DFT results

Within r2SCAN, NiPt2 (space group Pnma, orthorhombic) is found to have a volume of 14.0 A^3/atom.

Within r2SCAN+rVV10, NbSbF10 (space group P-1, triclinic) is found to have a conduction-band effective mass of 32.00 m_0.

Sc3NiCu2 (space group Cmmm, orthorhombic) was studied in r2SCAN, where its imaginary part of the interband dielectric function at 0.5 eV equals 90, its imaginary part of the interband dielectric function at 0.75 eV equals 28, its imaginary part of the interband dielectric function at 1 eV equals 13, its imaginary part of the interband dielectric function at 1.25 eV equals 7.6, its imaginary part of the interband dielectric function at 1.5 eV equals 6.2 and its imaginary part of the interband dielectric function at 2 eV equals 6.2.

Within r2SCAN, Nb3SeS3 (space group P6_3/m, hexagonal) is found to have a niobium 4d density of states at the Fermi energy per eV per niobium atom of 0.77, a selenium 4p density of states at the Fermi energy per eV per selenium atom of 0.26 and a sulfur 3p density of states at the Fermi energy per eV per sulfur atom of 0.13.

PbInNpBr6 (space group P-31c, trigonal) was studied in r2SCAN+rVV10 shifted to the HSE06 gap, where its n∞ equals 1.95, its high-frequency relative permittivity equals 3.80, its refractive index n (λ = 589 nm) equals 2.01, its optical anisotropy Δn in the long-wavelength limit equals 0.014, its refractive-index anisotropy at 589 nm equals 0.011 and its Vd equals 23.

C12H34N2Nd2O26P4 (space group P-1, triclinic) was studied in r2SCAN+rVV10, where its m*_DOS (electrons) equals 19 m_0, its Nc at 300 K equals 2e+21 per cm³, its energy separation to the next conduction band equals 0.04 eV, its m*_DOS,h equals 15 m_0, its 300 K effective density of valence-band states NV equals 1.4e+21 per cm³ and its E(VB) − E(VB−1) equals 0.04 eV.

Within r2SCAN, FeCo4Zn (space group Cmmm, orthorhombic) is found to have a mean atoms-in-molecules (AIM) basin volume for Fe of 11.2 Å3, a mean atoms-in-molecules (AIM) basin volume for Co of 11.5 Å3 and a mean atoms-in-molecules (AIM) basin volume for Zn of 11.2 Å3.

Within r2SCAN+U, BaCeTi2O5 (space group P4/mmm, tetragonal) is found to have a principal EFG component Vzz at the Ba site of 5.27 ×10²¹ V/m², an electric field gradient asymmetry η at the barium nucleus of 0.00, an absolute value of eQV_zz/h at the barium nucleus of 30.1 MHz, a highest pure quadrupole resonance frequency of barium of 15.0 MHz, a principal EFG component Vzz at the Ti site of 2.68 ×10²¹ V/m² and an electric field gradient asymmetry η at the titanium nucleus of 0.00.

C7H6O3S (space group P2_1/c, monoclinic) was studied in r2SCAN+rVV10, where its electron effective mass along b equals 3.8 m_0 and its me* (4° from a*) equals 19 m_0.

Within r2SCAN, PrSn2 (space group Cmmm, orthorhombic) is found to have a reflectivity at 450 nm of 50 %, a reflectivity at 550 nm of 52 %, a reflectivity at 633 nm of 57 % and a reflectivity at 650 nm of 57 %.

Within r2SCAN+rVV10, Ta4S9Cl8 (space group I4mm, tetragonal) is found to have a tantalum 5d occupation number per atom of 3.6, a sulfur 3p occupation number per atom of 4.2, a centroid of the occupied S 3p PDOS (E_VBM = 0) of -4.04 eV, a chlorine 3p occupation number per atom of 5.3 and a centroid of the occupied Cl 3p PDOS (E_VBM = 0) of -3.05 eV.

Within r2SCAN, ordered Sr1.5Ca0.5TcN3 (space group P-3m1, trigonal) is found to have a conduction-band effective mass of 1.40 m_0.